Computed values

When Ga-site Li paired with Ga-site Si in β-gallium oxide (space group C2/m) (in its lowest form at each charge) is calculated with DD-r2SCAN (remark: the supercell may bias an open shell's anisotropy; not checked against measurements), the change in formation energy per unit tensile biaxial strain in the (001) plane for charge state +1 with the Fermi level at the valence band maximum is 4 meV/% and the strain derivative of the defect formation energy under uniaxial tension along [100], charge state +1, Fermi level at the VBM is -19 meV/%.